DFT results

SrMgAu5 (I-4m2) by mBEEF => DOS near EF (about ±0.2 eV) 0.340 states/eV per atom